Calculated properties

Mg4Te3Se (Pm-3m) | r2SCAN | shear modulus of elasticity 36 GPa | Young modulus 88 GPa
AsBeLiO₄ (No. 146) | r2SCAN | shear modulus of elasticity 51 GPa | Young modulus 132 GPa
STi₂Zr (No. 63) | r2SCAN | shear modulus of elasticity 86 GPa | Young modulus 216 GPa
CdCu₂S₃SeSi (No. 8) | r2SCAN | shear modulus of elasticity 30 GPa | Young modulus 79 GPa
Al₁₁NO₁₅ (No. 1) | r2SCAN+rVV10 | shear modulus of elasticity 128 GPa | Young modulus 323 GPa
CsLi2(OH)3 (P21/m) | r2SCAN | shear modulus of elasticity 16 GPa | Young modulus 39 GPa
Fe₉O₁₀ (No. 2) | r2SCAN+U | shear modulus of elasticity 59 GPa | Young modulus 157 GPa
As₂Ba₂OSr₂ (No. 139) | r2SCAN | shear modulus of elasticity 31 GPa | Young modulus 76 GPa
iron trigallide (FeGa₃) (No. 136) | r2SCAN | shear modulus of elasticity 75 GPa | Young modulus 186 GPa
murchisite (Cr₅S₆) | r2SCAN | shear modulus of elasticity 26 GPa | Young modulus 71 GPa
NbSiTi₂ (No. 86) | r2SCAN | shear modulus of elasticity 66 GPa | Young modulus 173 GPa
Th6Mn23-type Fe₂₃Lu₆ | r2SCAN | shear modulus of elasticity 75 GPa | Young modulus 189 GPa
KCuPO₄·H₂O (No. 14) | r2SCAN+U | shear modulus of elasticity 16 GPa | Young modulus 40 GPa
PtSiSn (No. 129) | r2SCAN+rVV10 | shear modulus of elasticity 27 GPa | Young modulus 77 GPa
PdZnZr₆ (No. 200) | r2SCAN | shear modulus of elasticity 28 GPa | Young modulus 78 GPa
N₂Sc₃ (No. 166) | r2SCAN | shear modulus of elasticity 58.8 GPa | Young modulus 152 GPa
CGaTiV (No. 186) | r2SCAN | shear modulus of elasticity 121 GPa | Young modulus 293.7 GPa
cadmium pyroniobate (Cd₂Nb₂O₇) (No. 227) | r2SCAN | shear modulus of elasticity 86 GPa | Young modulus 221 GPa
CoSc₂Zr (No. 62) | r2SCAN | shear modulus of elasticity 31 GPa | Young modulus 83 GPa
hieratite (potassium silicofluoride) | r2SCAN | shear modulus of elasticity 12 GPa | Young modulus 30 GPa
KBiP2S6 (P21) | r2SCAN+rVV10 | shear modulus of elasticity 13 GPa | Young modulus 32 GPa
Se₄Ti₃ (No. 176) | r2SCAN | shear modulus of elasticity 41 GPa | Young modulus 99 GPa
Ba₂O₄Ta (No. 139) | r2SCAN | shear modulus of elasticity 57 GPa | Young modulus 149 GPa
CdMgS₂ (No. 115) | r2SCAN+rVV10 | shear modulus of elasticity 18 GPa | Young modulus 49 GPa